First-principles data

According to PBEsol, the CuBiSeO (1 0 0) surface (space group P4/nmm, tetragonal) (5.8 Å thick layer) has an E<sub>surf</sub> of 0.6 J/m².